We ran RPBE on ZrRhSb (Pnma) (compare: structure) and found that its GGA-RPBE atomic volume is 19.71 Å³/atom and its E_form (GGA-RPBE) is -0.791 eV/atom.